DFT results

According to HISS, a slab model of the (11-20) surface of PdSe2 (palladium diselenide) (~8 Å thick, outermost Pd replaced by Sn) has a density of states N(E) averaged over approximately EF ± 0.2 eV of 0.144 states/eV per atom.

At the r2SCAN meta-GGA level, CsNa3La2Ru2O12 (P-4m2) shows a heat of formation of -1.8 eV atom⁻¹.

According to r2SCAN meta-GGA, the (001) surface of TiTaMo2 (Cmcm) (6.7 Å film) has an average nearest-neighbor distance ⟨dNN⟩ of 2.725 angstrom, a slab thickness between the outermost nuclei of 4.513 angstrom and a shortest interatomic distance of 2.696 angstrom.

According to DFT (PBEsol), Ca4Au6In2Al7Ga (I-42m) has a calculated band gap Eg of 0.0 eV.

At the r2SCAN meta-GGA level, the CaCu4P2(001) surface (P42/mnm) (thickness t = 7.5 Å) shows an average nearest-neighbor distance ⟨dNN⟩ of 2.363 angstrom, a slab thickness between the outermost nuclei of 5.928 angstrom and a shortest interatomic distance of 2.262 angstrom.

According to DFT (PBEsol), a neutral vacancy on the S sublattice (next to 1 Hf and 2 V) in a sheet of Hf2VS4Te2 (27-atom host supercell, chemical potentials taken from the elemental phases) (remark: doubtful) has a ΔEf of 1.9 eV.

At the HSE12s level, neutral Al on the Ni site in NbRuNiAl (I-4m2) (32 atoms per supercell) shows a density of states N(E) averaged over approximately EF ± 0.4 eV of 0.351 states/eV per atom.

According to DFT-LDA, a substitutional Au impurity at the W site in WAlO4 (Cmmm) (substituted fraction x = 1/4) has a substitutional energy of 7.3 eV.

According to r2SCAN meta-GGA, the (100) surface of BaAu2GaAl (P4/nmm) (6.9 Å film) (remark: doubtful) has a density of states N(E) averaged over approximately EF ± 0.2 eV of 0.565 states/eV per atom.

According to MVS, the Pt3Ag2(10-11) surface (R-3m) (thickness t = 9.6 Å) has an electron work function of 4.7 eV.

According to PET-MAD-S 1.6 (machine-learned potential), a neutral vacancy on the Al sublattice (8-fold site) in RuCu2Al3 (P4/mmm) (24-atom host supercell, chemical potentials taken from the elemental phases) has a ΔEf of 1.2 eV.

At the mBEEF level, a substitutional Zr impurity at the Ti site in TiV3In2C2 (P3m1) (substituted fraction x = 1/4) shows a density of states N(E) averaged over approximately EF ± 0.4 eV of 0.603 states/eV per atom.

According to r2SCAN meta-GGA, SrSiVBiO8 (P3) (remark: doubtful) has a directional harmonic mean hole mass ⟨1/mh*⟩⁻¹ of 2.419 m_e.

According to DFT (PBEsol), Zn3Hg5Se4Te4 (P1) has a heat of formation of -0.3 eV atom⁻¹.

According to mBEEF, a neutral Ge vacancy in Nb2Mn3Ge (R-3m) (24-atom cell) (remark: doubtful) has a total spin magnetic moment of the cell of 22.43 μB.

At the AM05 level, W4MoN5 (P-6m2) shows a density of states N(E) averaged over approximately EF ± 0.4 eV of 0.540 states/eV per atom.

At the DFT (PBEsol) level, the (10-10) surface of SnGe (P63/mmc) (11.2 Å film, hydrogen-capped) shows an electron affinity of 4.0 eV.

At the DFT-LDA level, the (001) surface of MgV4S8 (F-43m) (14.6 Å film) shows a largest local spin magnetic moment μ_spin of 1.261 μB.

According to DFT (PBEsol), the Nb5W4Al(101) surface (P4/mmm) (thickness t = 12.7 Å) has a density of states N(E) averaged over approximately EF ± 0.2 eV of 0.830 states/eV per atom.

According to DFT (PBEsol), RaI4 (P-1) has a heat of formation of -1.3 eV atom⁻¹.

At the mTASK level, a substitutional Zn impurity at the Mg site in BaCa2Mg2Sn2 (R-3m) (substituted fraction x = 1/8) shows a density of states N(E) averaged over approximately EF ± 0.4 eV of 0.108 states/eV per atom.

At the OFR2 level, Pb substituting for Sn (site 1 of 3) in Ba2Ir3AgSn4 (C222) (1 in 12) (remark: doubtful: it includes the strain energy of another functional's geometry) shows a substitutional energy of 0.7 eV.

At the optB88-vdW level, the Ca2PtAu(110) surface (P4/mmm) (thickness t = 12.4 Å) (remark: doubtful: it includes the strain energy of another functional's geometry) shows a γ_surf of 0.9 J m⁻².

At the RPA@r2SCAN level, Cs2AlH4F (P4/mmm) shows a heat of formation of -0.9 eV atom⁻¹.